r2SCAN+D4 predicts that tetragonal HfCl (hafnium(I) chloride) [P4/nmm, no. 129] has a spin polarisation of the current, negative for the minority spin of 0.00 %, a root-mean-square Fermi velocity of 4.03 10⁵ m/s, a plasma frequency along a of 4.15 eV, a plasma frequency along b of 4.15 eV, a plasma frequency along c of 0.68 eV and a lowest plasma frequency of any direction of 0.68 eV. r2SCAN gives cubic BaTaO3 [Pm-3m, no. 221] a spin polarisation of the current, negative for the minority spin of 0.00 %, a lowest plasma frequency of any direction of 4.89 eV, a highest plasma frequency of any direction of 4.89 eV, a resistivity times mean free path of 15.1 10⁻¹⁶ Ω m², a resistivity times mean free path, along the best axis of 15.1 10⁻¹⁶ Ω m² and a resistivity times mean free path, along the worst axis of 15.1 10⁻¹⁶ Ω m². r2SCAN predicts that cubic CaHf3N4 [Pm-3m, no. 221] has a spin polarisation of the current, negative for the minority spin of 0.00 %, a lowest plasma frequency of any direction of 6.56 eV, a highest plasma frequency of any direction of 6.56 eV, a resistivity times mean free path of 12.2 10⁻¹⁶ Ω m², a resistivity times mean free path, along the best axis of 12.2 10⁻¹⁶ Ω m² and a resistivity times mean free path, along the worst axis of 12.2 10⁻¹⁶ Ω m². r2SCAN predicts that tetragonal Hf2TcB2 [P4/mbm, no. 127] has a spin polarisation of the current, negative for the minority spin of 0.00 %, a lowest plasma frequency of any direction of 2.83 eV, a highest plasma frequency of any direction of 5.59 eV, a resistivity times mean free path of 19.0 10⁻¹⁶ Ω m², a resistivity times mean free path, along the best axis of 9.5 10⁻¹⁶ Ω m² and a resistivity times mean free path, along the worst axis of 37.9 10⁻¹⁶ Ω m². r2SCAN predicts that cubic Ag3Sn [Fm-3m, no. 225] has a spin polarisation of the current, negative for the minority spin of 0.00 %, a lowest plasma frequency of any direction of 6.71 eV, a highest plasma frequency of any direction of 6.71 eV, a resistivity times mean free path of 13.5 10⁻¹⁶ Ω m², a resistivity times mean free path, along the best axis of 13.5 10⁻¹⁶ Ω m² and a resistivity times mean free path, along the worst axis of 13.5 10⁻¹⁶ Ω m². r2SCAN predicts that trigonal Ag3Zn2In [P-3m1, no. 164] has a spin polarisation of the current, negative for the minority spin of 0.00 %, a lowest plasma frequency of any direction of 6.77 eV, a highest plasma frequency of any direction of 7.97 eV, a resistivity times mean free path of 11.7 10⁻¹⁶ Ω m², a resistivity times mean free path, along the best axis of 11.0 10⁻¹⁶ Ω m² and a resistivity times mean free path, along the worst axis of 13.6 10⁻¹⁶ Ω m².